Calculated properties

Calculations on a freestanding sheet of monoclinic Mo3Se5Te (space group Cm) (1-layer-thick film) with r2SCAN+D3(BJ) yield a ΔE_f of -0.58 eV per atom.